| compound | symmetry | theory | result |
|---|---|---|---|
| Ta2NbSe4 | C2/m | r²SCAN | magnitude of e²qQ/h at the Nb site 12.4 MHz; highest nuclear quadrupole resonance frequency of niobium 1.97 MHz |
| CaInAl | Pnma | r²SCAN | real relative permittivity (n² − k²) at 633 nm 6.0; ε_2 at 633 nm 29 |
| KScS2 | R-3m, no. 166 | r²SCAN with spin–orbit coupling | SOC-induced valence-band spin splitting 0.00 meV; valence-band spin-splitting coefficient α 0.00 eV Å; conduction-band spin splitting 0.00 meV; spin-splitting parameter α of the conduction band 0.00 eV Å |
| Rb4CeSc3Te8 | R-3m, no. 166 | r²SCAN+rVV10 | mean atomic volume 35.2 Å^3/atom |
| Sr5YIn6 | Immm, no. 71 | r²SCAN | average Bader charge of Sr 1.27 e; average Bader charge of Y 1.46 e; average Bader charge of In -1.30 e |
| Ca6Cu2Ag | Immm | r²SCAN | Cu 3d PDOS per atom integrated over occupied states 9.9; barycentre of the filled part of the Cu 3d band referenced to the Fermi energy -3.08 eV; Ag 4d PDOS per atom integrated over occupied states 9.9; barycentre of the filled part of the Ag 4d band referenced to the Fermi energy -4.73 eV |
| LiCl | P63mc, no. 186 | r²SCAN | magnitude of e²qQ/h at the Cl site 0.251 MHz; highest nuclear quadrupole resonance frequency of chlorine 0.126 MHz |
| Sc4Hf3O12 | P-1, no. 2 | r²SCAN | average Bader charge of Sc 2.12 e; average Bader charge of Hf 2.71 e; average Bader charge of O -1.38 e |